dried amorphous SiO2, with strained, exposed Si and 1.4 free OH per nm², C atom (bonded to 2 O and C) of intact adsorbed acetic acid, coverage 0.69 per nm² / HSE06 ΔSCF on r²SCAN+rVV10 geometries (remark: its lab check passed, but had no case like this; one small patch, and a learned potential made the glass; the surface is metastable, as it has a lower form; at best metastable, as a reacted form is lower; less sure, as electrons probably drifted into a level that the hole pulls down) / core-level C 1s binding energy (from the vacuum level of the adsorbate-free surface, calibrated to one measured line): 296.67 eV